Computed values

Q: What does PET-MAD-S 1.6+D3(BJ) (machine-learned potential) give for hexagonal lithium zinc antimonide?
A: The V/N is 19.6 Å^3/atom.

Q: What does PBE give for the (112̄0) surface plane of CrNbC₂ in P6̄m2 (5.8 Å thick film) (remark: doubtful)?
A: The average distance from each atom to its closest neighbor is 1.973 Å, the film thickness (nucleus to nucleus) is 4.448 Å and the minimum atomic pair distance r_min is 1.871 Å.

Task: estimate the TPSS result for In₂Ga₂AlSb₅ in Cm (remark: doubtful: it includes the strain energy of another functional's geometry).
Answer: formation energy per atom -0.10 eV atom⁻¹

Q: What does PBE give for Ga₄Al₂N₄SbP in Cm (remark: doubtful: the cell and its end members may not have kept one structure)?
A: The enthalpy of mixing ΔH_mix from the Cm end members Ga₂AlN₂P and Ga₂AlN₂Sb is 28.86 meV/atom.

Q: What does PET-OMat-S (machine-learned potential) give for tantalum metal in Im3̄m?
A: The bulk modulus is 187 GPa.
As measured, it has a bulk modulus of 200 GPa (bcc).

Task: estimate the rSCAN result for LAO in Imma.
Answer: computed largest spacing between adjacent energy levels near the Fermi level 4.172 eV and computed ε(lowest unoccupied) − ε(highest occupied) 4.172 eV
When LaAlO3 (perovskite) is measured, the band gap is 5.6 eV (d-state bandgap).

Task: estimate the PBE result for C_N (site 1 of 3) in GaAl₅N₆ in P31m (substitution level 1/18).
Answer: energy of substitution 4.45 eV

Task: estimate the PBE result for the (110) surface plane of cobalt mononitride in F4̄3m (6.0 Å thick film).
Answer: E_vac − EF 5.05 eV

Q: What does PBEsol give for a (100) film of ordered Zr₀.₅Ti₀.₅Si (approximately 7 Å thick, indexed in the ordered unit cell, with Ta on the outermost Ti sites)?
A: The E_vac − EF is 3.95 eV.

Q: What does HSE06@PBE give for MoSeTe in P6₃mc?
A: The computed minimum vertical band gap is 1.774 eV.

Q: What does PBE give for neutral V_C in wurtzite silicon carbide (Si-rich environment, 36 atoms per supercell)?
A: The energy of formation is 4.25 eV.

Task: estimate the MACE-MPA-0 (machine-learned potential) result for YScAlN₃ in Imm2.
Answer: V/N 11.7 Å^3/atom

Q: What does LDA give for the (11-20) surface of InGaAsSb in R3m (4.4 Å film) (remark: doubtful: it includes the strain energy of another functional's geometry)?
A: The surface energy σ is 0.45 J/m^2.

Q: What does LDA give for a neutral Te vacancy (next to 3 Ge and 3 Sc) in Sc2Ge2Te5 in P-3m1 (36-atom cell, from the pure elements) (remark: doubtful: it includes the strain energy of another functional's geometry)?
A: The energy of formation is 2.73 eV.

Q: What does revPBE give for the (112̄0) surface plane of ordered HgSe₀.₅Te₀.₅ in P3m1 (9.1 Å thick film)?
A: The ionization potential (IP) is 5.25 eV.

Task: estimate the WC result for a (11-20) film of ZrB2 (about 8 Å thick, with Ti for the outermost Zr).
Answer: N(E) within ~0.2 eV of EF 0.451 states/eV per atom

Task: estimate the RPBE result for TiGa₃O₆ in R3 (remark: doubtful).
Answer: N(E) within ~0.4 eV of EF 0.310 states/eV per atom and spin polarization around the Fermi energy 92.27 %

Task: estimate the PET-OMat-S (machine-learned potential) result for Sn substituting for In in InBP2 in P-4m2 (1 in 8).
Answer: energy of substitution 0.58 eV

Task: estimate the optB88-vdW result for Se_S in pyrite-type nickel disulfide in Pa3̄ (with 6.25% selenium).
Answer: N(E) within ~0.4 eV of EF 0.742 states/eV per atom

Q: What does PBE give for L12 Fe3Pt in Pm-3m (remark: doubtful)?
A: The average band velocity magnitude at EF is 3.011 10⁵ m/s.

Task: estimate the PBE0@PBE result for a neutral O vacancy (site 3 of 6) in Hf3ZrO8 in Amm2 (24-atom cell).
Answer: computed largest spacing between adjacent energy levels near the Fermi level 3.641 eV and computed ε(lowest unoccupied) − ε(highest occupied) 2.827 eV

Task: estimate the revPBE result for neutral V_N in germanium(IV) nitride in I4̄3d (Ge-rich environment, 28 atoms per supercell) (remark: doubtful: it includes the strain energy of another functional's geometry).
Answer: energy of formation 2.38 eV

Q: What does PBE give for the (11-20) surface of CoCu in P-6m2 (8.6 Å film)?
A: The N(E) within ~0.2 eV of EF is 1.003 states/eV per atom, the spin polarization around the Fermi energy is -68.57 % and the largest single-site spin moment (m_max) is 1.790 Bohr magnetons.

Task: estimate the PBEsol result for a sheet of HfZrSnS₆.
Answer: EA 5.49 eV

Task: estimate the PBEsol result for a (10-10) film of Ta₂WN₃ (approximately 9 Å thick, indexed in the ordered unit cell, with C on the outermost N sites).
Answer: N(E) within ~0.2 eV of EF 0.477 states/eV per atom

Q: What does r2SCAN give for the (100) surface plane of tetragonal yttrium oxyfluoride (5.7 Å thick film)?
A: The ionization potential (IP) is 4.83 eV.

Q: What does MACE-MPA-0 (machine-learned potential) give for IrPtGeSi in Pmn2₁ (remark: without LO-TO splitting)?
A: The highest-frequency Γ mode without LO–TO splitting is 369 cm⁻¹.

Q: What does HSEsol give for the (100) surface of rutile TiO2 in P42/mnm (13.8 Å film)?
A: The computed minimum vertical band gap is 3.696 eV.
Measurements on bulk TiO2 (rutile, P42/mnm) find a smallest direct gap of 3.2 eV.

Q: What does PBE give for neutral V_S in WSTe in P6̄m2 (24-atom cell, chemical potentials of the pure elements) (remark: doubtful: it includes the strain energy of another functional's geometry)?
A: The energy of formation is 3.58 eV.

Q: What does PBEsol give for Bi_Hg in MnHg₂S₃ in I4̄m2 (substitution level 1/8)?
A: The energy of substitution is 0.80 eV.

Task: estimate the PET-MAD-S 1.6 (machine-learned potential) result for YSc₅N₆ in C2/m.
Answer: Hill-averaged shear modulus GH 154.7 GPa, aggregate Young's modulus Y (VRH) 362.1 GPa, polycrystalline Poisson's ratio ν (Hill average) 0.170, longitudinal sound speed in the polycrystalline material 9.148 km/s, shear sound speed (polycrystalline) 5.768 km/s and elastic Debye temperature θD 829.3 K

Q: What does PBE give for Y2ScAlN4 in R3m?
A: The Hill-averaged shear modulus GH is 101.0 GPa, the aggregate Young's modulus Y (VRH) is 254.9 GPa, the single-crystal elastic constant C11 is 318.9 GPa, the single-crystal elastic constant C12 is 125.6 GPa and the single-crystal elastic constant C13 is 85.92 GPa.